First-principles data

Ni9Pt2Pd (space group P4/mmm) was studied in GGA-PBE, where its calculated energy band gap equals 0.0 eV.

Within GGA-PBEsol, CuCoS2 (space group R-3m) (remark: doubtful: the gap is so narrow that the bands may be inverted) is found to have a direction-averaged hole mass mh (harmonic mean) of 1.162 m₀.

GeSnO4 (space group P63mc) was studied in r²SCAN (remark: without LO-TO splitting), where its highest phonon wavenumber at q = 0 (without LO–TO splitting) equals 1050 cm^-1.

Within HSE06+D3(BJ), an isolated sheet of AsSbSTe2 (in-plane strain: +0.8%, biaxial) (remark: doubtful) is found to have a CBM depth below vacuum of 4.8 eV.